Calculations on a neutral magnesium antisite on the cobalt site (Mg_Co) in tetragonal Mg2CoH5 (32-atom cell) with revTPSS (remark: doubtful: the moment doesn't fit the electron count, so bands are partly filled on this k-mesh) yield a calculated gap between filled and empty levels of 0.000 eV.

With r2SCAN, we obtain for tetragonal Ti2Fe (110) (space group I4/mmm) (6.3 Å film) a work function of 4.13 eV.

Calculations on a neutral barium monovacancy (V_Ba) (next to 4 Ba and 8 Sr) in monoclinic Ba5Sr5Mg2 (space group C2/m) (36-atom cell) with r2SCAN yield a density of states within about 0.4 eV of the Fermi level of 1.330 states/eV per atom.

With HSE06, we obtain for a neutral Pd-on-Pt antisite in Ca2PtPd3Al4 (space group P-4m2) (40-atom cell, from the pure elements) (remark: doubtful: it includes the strain energy of another functional's geometry) a formation energy of 0.50 eV.

Calculations on a neutral mercury antisite on the sulfur site (Hg_S) in tetragonal Hg4SSeTe2 (space group I-42m) (32-atom cell, from the pure elements) with r²SCAN+D3(BJ) yield a formation energy of 1.94 eV.

Calculations on orthorhombic CsK3Sc4Te8 (space group Imm2) with r2SCAN yield a volume of 33.7 Å³ per atom.

Calculations on orthorhombic Mg2ZnO3 (010) (space group Cmmm) (12.7 Å film) with HSE06 yield a surface energy of 0.83 J/m².

Calculations on ZrWGe (space group Pnma) with MS1 yield a density of states within about 0.4 eV of the Fermi level of 0.405 states/eV per atom.

Calculations on tetragonal Y5ScAl4 (110) (space group P4/mmm) (7.5 Å film) with r²SCAN+SOC (remark: doubtful: it includes the strain energy of another functional's geometry) yield a surface energy of 1.20 J/m².

With r2SCAN, we obtain for tetragonal Hf2NiSi2 (space group P4/mbm) a volume of 15.5 Å³ per atom.

Calculations on rhombohedral Mn4GeS8 (space group R-3m) with PBEsol+DMFT yield a largest lasting moment of a d shell in the paramagnet of 4.106 μB and a largest instantaneous moment of a d shell of 4.198 μB.

With LDA, we obtain for a germanium dopant on a molybdenum site (Ge_Mo) (site 1 of 2) in delta-MoN (space group P6_3mc) (1 in 16) (remark: doubtful: it includes the strain energy of another functional's geometry) a substitution energy of 4.45 eV.